Ca4SiP4 (space group P-43n) was studied in the Wannier-Mott model (on r2SCAN's masses and permittivity), where its E_b (Wannier-Mott) equals 0.065 eV and its effective Bohr radius of the Mott-Wannier exciton equals 14.1 angstrom.

rocksalt YN (space group No. 225) was studied in the Wannier-Mott model (on r2SCAN's masses and permittivity), where its E_b (Wannier-Mott) equals 0.020 eV and its effective Bohr radius of the Mott-Wannier exciton equals 38.5 angstrom.

Ca3AsP2 (space group No. 189) was studied in the Wannier-Mott model (on r2SCAN's masses and permittivity), where its E_b (Wannier-Mott) equals 0.155 eV and its effective Bohr radius of the Mott-Wannier exciton equals 6.2 angstrom.

MgAl2O4 spinel was studied in the Wannier-Mott model (on r2SCAN's masses and permittivity), where its E_b (Wannier-Mott) equals 0.500 eV and its effective Bohr radius of the Mott-Wannier exciton equals 5.0 angstrom.

Within the Wannier-Mott model (on r2SCAN's masses and permittivity), YBiSn2O7 (space group Imma) is found to have an E_b (Wannier-Mott) of 0.214 eV and an effective Bohr radius of the Mott-Wannier exciton of 7.2 angstrom.

Within the Wannier-Mott model (on r2SCAN's masses and permittivity), alpha-Bi2O3 (space group P21/c) is found to have an E_b (Wannier-Mott) of 0.162 eV and an effective Bohr radius of the Mott-Wannier exciton of 7.3 angstrom.

Ga2TeS2 (space group No. 109) was studied in the Wannier-Mott model (on r2SCAN's masses and permittivity), where its E_b (Wannier-Mott) equals 0.0887 eV and its effective Bohr radius of the Mott-Wannier exciton equals 13.2 angstrom.

SrGa2P2 (space group No. 166) was studied in the Wannier-Mott model (on r2SCAN's masses and permittivity), where its E_b (Wannier-Mott) equals 0.0075 eV and its effective Bohr radius of the Mott-Wannier exciton equals 89.4 angstrom.